crystal, space group, system, method, result
HfGeS3, "R3c, rhombohedral", -, r2SCAN+rVV10, formation enthalpy -1.07 eV atom⁻¹
CoNi2Be3, "P-3m1, trigonal", spin-orbit: if heavy, "phonons alone in r2SCAN, at 300 K", phonon-limited electrical resistivity at 300 K 4.45 μΩ·cm; conduction-electron mean free path at 300 K calculated with r2SCAN plus any correction for spin-orbit interaction 34.8 nm